According to hybrid DFT (HSE06), the (11-20) surface of Ba3Sr3As2P4 (P-62m) (ending in 2 Ba over Ba, from the bulk band edges) (remark: The ionisation energy lies outside the usual range, so it may be wrong) has an electron affinity of 0.75 eV.
At the hybrid DFT (HSE06) level, the Tl_Te defect in Tl₂TeO₃ (P2₁/c) shows a transition level above valence band (-1/-3) of 1.81 eV and a transition level below conduction band (-1/-3) of 1.28 eV.
At the hybrid DFT (HSE06) level, the (011) facet of Sr₂SiO₄ (Fddd) (Sr-terminated, with O beneath, from the bulk band edges) shows an ionization energy of 6.47 eV.
At the r2SCAN+rVV10 level, La₄C₂S (R-3m) shows an exfoliation energy of 61.9 meV/Å², an exfoliation energy of 116 meV/atom, an exfoliation energy from a better stacking of 64.6 meV/Å², a layer states at Fermi level of 0.48 per eV per atom and a layer work function of 3.47 eV.
According to r2SCAN with HSE06 band edges, the P_S defect in RbPt₂S₃ (R-3m) (at the defect's most favorable μ limit) has a formation energy with Fermi level in mid gap of 1.18 eV.
At the hybrid DFT (HSE06) level, the N_O defect in zircon-type ScVO₄ (remark: further charges may be stable) shows a transition level above valence band (+3/+1) of 1.85 eV, a transition level below conduction band (+3/+1) of 2.39 eV, a transition level above valence band (+1/-1) of 2.08 eV and a transition level below conduction band (+1/-1) of 2.16 eV.
According to r2SCAN+rVV10, the Va_S⁰ defect in 1T-VS₂ (S-rich regime) has a formation energy of 0.84 eV.
According to r2SCAN with HSE06 band edges, the v_Ge defect in Li₂SrGeS₄ (I-42m) (remark: further charges may be stable) has a zero phonon line (electron capture at charge +2) of 1.68 eV, a relaxation energy (electron capture at charge +2) of 0.84 eV, a mean phonon energy (electron capture at charge +2) of 32 meV, a lower bound on the Huang Rhys factor (electron capture at charge +2) of 25.9, a classical barrier to nonradiative capture (electron capture at charge +2) of 0.22 eV and an emission peak if radiative (electron capture at charge +2) of 0.85 eV.
At the r2SCAN+rVV10 level, the (107) facet of Sr₃Pd₄Bi₄ (Immm) (Pd-terminated, with Pd and 2 Bi beneath) shows a surface energy of 0.71 J/m2.
At the DFT (r2SCAN) level, zinc diffusing interstitially in zinc-blende GaAs (q = 0) shows a migration barrier (in all three dimensions) of 1.27 eV.
According to r2SCAN+rVV10 with HSE06 band edges, the v_Te defect in Ag₂HgGeTeS₃ (Cm) (at the defect's most favorable μ limit) has a formation energy with Fermi level at valence band top (charge +2) of 0.99 eV, a formation energy with Fermi level at valence band top (charge 0) of 0.99 eV and a formation energy with Fermi level at valence band top (charge -2) of 2.38 eV.
At the r2SCAN with HSE06 band edges level, the v_Si defect in garnet-type Ca₃In₂Si₃O₁₂ (remark: further charges may be stable) shows a zero phonon line (hole capture at charge -1) of 3.01 eV, a relaxation energy (hole capture at charge -1) of 1.77 eV, a mean phonon energy (hole capture at charge -1) of 36 meV, a lower bound on the Huang Rhys factor (hole capture at charge -1) of 49.2, a classical barrier to nonradiative capture (hole capture at charge -1) of 0.22 eV and an emission peak if radiative (hole capture at charge -1) of 1.24 eV.
According to DFT (r2SCAN), the (103) facet of ThCr2Si2-type BaNi₂As₂ (Ni-terminated, with As beneath) has a work function of 3.56 eV.
At the DFT (r2SCAN) level, the v_O–Mg_Hf center in o-HfO₂ (Pca2₁) (remark: the host may rearrange around Mg_Hf–v_O(+2)) shows a transition level above valence band (+2/0) of 0.26 eV.
According to DFT (r2SCAN), the (10-10) facet of Fe₂Al (P-3m1) (Fe-terminated, with Fe beneath) has a work function of 3.88 eV.
At the r2SCAN+rVV10 level, the (100) facet of Ba₃Ge₂N₂ (P2₁/m) (Ge-terminated, with Ba beneath) shows a surface energy of 0.72 J/m2.